DFT results

compound & space group & system & functional & remark & result \\
\hline
BeLa3AlS7 & P63, #173 & P on the S site (site 1 of 3), 1 out of 28 & r²SCAN+rVV10 & - & net spin moment of the cell 1 μB; largest spin moment on one atom 0.307 μB \\
SrCaNI & P63mc, #186 & neutral vacancy on the I sublattice, 32-atom supercell & DFT (r2SCAN) & - & net spin moment of the cell 1 μB; largest spin moment on one atom 0.020 μB \\
In8Te2Se3S3 & - & N on the Se site (site 3 of 3) in a sheet, 1 out of 6 & r²SCAN+rVV10 & - & net spin moment of the cell 1 μB; largest spin moment on one atom 0.619 μB \\
ordered chalcopyrite ZnSnP2 & - & Ni on the Zn site, 1 out of 8 & DFT (PBEsol) & doubtful: the moment doesn't fit the electron count, so bands are partly filled on this k-mesh & net spin moment of the cell 0.591 μB; largest spin moment on one atom 0.209 μB \\
InGa3P3Sb & P3m1, #156 & Zn on the Ga site (next to 1 P and 3 Sb), 1 out of 12 & hybrid DFT (HSE06) & doubtful & net spin moment of the cell 0.000 μB; largest spin moment on one atom 0.000 μB \\
Sc6RuCo & I4/mmm, #139 & neutral vacancy on the Co sublattice, 32-atom supercell & HISS & doubtful & net spin moment of the cell 8.953 μB \\
hydrophilite (CaCl2) & - & Bi on the Ca site, 1 out of 8 & optB86b-vdW & - & net spin moment of the cell 1 μB; largest spin moment on one atom 0.573 μB \\
M'-type YTaO4 & - & Mo on the Ta site, 1 out of 4 & GAM & - & net spin moment of the cell 1 μB; largest spin moment on one atom 0.831 μB \\
Mg3CdZn2Se6 & Cm, #8 & neutral vacancy on the Mg sublattice (site 1 of 3), 36-atom supercell & DFT (PBEsol) & doubtful: the moment doesn't fit the electron count, so bands are partly filled on this k-mesh & net spin moment of the cell 1.25 μB; largest spin moment on one atom 0.180 μB \\
SrLaPSe & R3m, #160 & neutral Sr antisite on the La site, 28-atom supercell & MS0 & doubtful & net spin moment of the cell 0.396 μB; largest spin moment on one atom 0.034 μB \\
SnSb2Te4 & R-3m, #166 & vanadium on the Sb site, 1 out of 8 & DFT (PBEsol) & doubtful & net spin moment of the cell 2.001 μB \\
Cd7ZnSe5Te3 & P3m1, #156 & Bi on the Se site (site 3 of 5), 1 out of 15 & DFT (PBEsol) & doubtful & net spin moment of the cell 0.354 μB; largest spin moment on one atom 0.079 μB \\
wolframite-type MgWO4 & P2/c, #13 & Au on the Mg site, 1 out of 4 & M08-SO & doubtful & net spin moment of the cell 0.250 μB; largest spin moment on one atom 0.177 μB \\
SrLa2RuO6 & R-3, #148 & Cl on the O site, 1 out of 24 & DFT (r2SCAN) & - & net spin moment of the cell 7 μB; largest spin moment on one atom 1.333 μB \\
Al3PSb2 & P3m1, #156 & neutral vacancy on the Al sublattice (site 3 of 6), 36-atom supercell & DFT (PBEsol) & doubtful & net spin moment of the cell 0.412 μB; largest spin moment on one atom 0.084 μB \\
Ag2IrF6 & P-31m & Pb substituting for Ag, 8.33% Pb & DFT (r2SCAN) & - & net spin moment of the cell 5 μB; largest spin moment on one atom 0.479 μB \\
wolframite-type InVO4 & P2/c & Li substituting for V, 1 in 4 & r²SCAN+rVV10 & - & net spin moment of the cell 4 μB; largest spin moment on one atom 0.601 μB \\
fergusonite YNbO4 & - & Re on the Y site, 1 out of 8 & DFT (PBEsol) & - & net spin moment of the cell 2 μB \\
ε-InSe & - & Sr on the In site (site 2 of 2), 1 out of 16 & rVV10 & doubtful: the moment doesn't fit the electron count, so bands are partly filled on this k-mesh & net spin moment of the cell 0.889 μB; largest spin moment on one atom 0.128 μB \\
Rb3FeO3 & C2/m, #12 & Co on the Fe site, 1 out of 6 & DFT (r2SCAN) & - & net spin moment of the cell 1 μB; largest spin moment on one atom 3.712 μB \\
C40 MoSi2 & - & Mn on the Mo site, 1 out of 9 & DFT (PBEsol) & - & net spin moment of the cell 1 μB; largest spin moment on one atom 0.996 μB \\
Bi12SnO20 & I23, #197 & P on the O site (3-fold site), 1 out of 20 & TASK & - & net spin moment of the cell 0.996 μB; largest spin moment on one atom 0.391 μB \\
hexagonal GaS & - & Fe on the Ga site, 1 out of 16 & DFT (r2SCAN) & - & net spin moment of the cell 5 μB; largest spin moment on one atom 3.614 μB \\
NpOI & P4/nmm & Te substituting for I, 1 in 8 & rVV10 & - & net spin moment of the cell 31 μB; largest spin moment on one atom 3.300 μB \\
TiVO4 & Pca21, #29 & Cr on the vanadium site, Cr doping level: 12.5% & PBEsol+U & - & net spin moment of the cell 9.001 μB; largest spin moment on one atom 2.942 μB \\
Mg2GeSe4 & I-42m, #121 & neutral vacancy on the Mg sublattice, 35-atom supercell & TASK & - & net spin moment of the cell 2 μB; largest spin moment on one atom 0.253 μB \\
Sc2S3 & Fddd, #70 & Na on the Sc site (site 1 of 2), 1 out of 16 & r²SCAN+D3(BJ) & doubtful: the moment doesn't fit the electron count, so bands are partly filled on this k-mesh & net spin moment of the cell 1.168 μB; largest spin moment on one atom 0.208 μB \\
SnPtO4 & I41md, #109 & Fe on the Pt site, Fe doping level: 25% & DFT (PBEsol) & - & net spin moment of the cell 2 μB; largest spin moment on one atom 1.559 μB \\
CaTiP2O8 & C2/m & Si substituting for P, 1 in 6 & DFT (r2SCAN) & - & net spin moment of the cell 1 μB; largest spin moment on one atom 0.592 μB \\
FePtPd2Ni12 & Pmm2, #25 & neutral vacancy on the Ni sublattice (site 5 of 8), 32-atom supercell & r²SCAN+rVV10 & doubtful & net spin moment of the cell 25.99 μB \\
Zr3TiS8 & - & neutral S vacancy (next to 3 Zr) in a sheet, 36-atom cell & r²SCAN+D3(BJ)-ATM & doubtful: the moment doesn't fit the electron count, so bands are partly filled on this k-mesh & net spin moment of the cell 1.5 μB; largest spin moment on one atom 0.278 μB \\
tetragonal InTe & I4/mcm & Sn substituting for In (4-fold site), 1 in 16 & DFT (LDA) & doubtful: the moment doesn't fit the electron count, so bands are partly filled on this k-mesh & net spin moment of the cell 0.751 μB; largest spin moment on one atom 0.121 μB \\